| formula | symmetry | case | theory | remark | result |
|---|---|---|---|---|---|
| TlLi3 | Fm-3m, no. 225 | ε_biax = +0.5% in the (111) plane | PBEsol+SOC | - | DOS within ~0.2 eV of E_F 0.395 states/eV per atom; ⟨v_F⟩ 7.880 10⁵ m/s |
| AlGaNbTi | Pmmm, no. 47 | ε_biax = +2% in the (100) plane | HSE | doubtful: the k-mesh, or the interpolation on it, may be too coarse | DOS within ~0.2 eV of E_F 0.423 states/eV per atom |
| ZnSiAs2 | R3m | +2% biaxial strain in the (11-20) plane | r²SCAN | - | DOS within ~0.2 eV of E_F 0.111 states/eV per atom; strain energy 6.561 meV per atom; ⟨σ_∥⟩ (tension positive) 2.414 GPa |
| GeV2C2Sn | P3m1 | on the lattice of GeSi2C2Sn | TPSS | - | DOS within ~0.2 eV of E_F 0.703 states/eV per atom |
| PtSnZrTe6 | Cm, no. 8 | - | r2SCAN+D3(BJ) | - | DOS within ~0.2 eV of E_F 0.127 states/eV per atom |
| Ta2SiP3 | P-4m2, no. 115 | - | HSE | - | DOS within ~0.2 eV of E_F 0.172 states/eV per atom |
| MgSbS | Pmn21, no. 31 | - | AM05 | - | DOS within ~0.2 eV of E_F 0.287 states/eV per atom |
| Mo2ScSi2 | P4/mbm, no. 127 | - | r2SCAN+SOC | - | DOS within ~0.2 eV of E_F 0.678 states/eV per atom |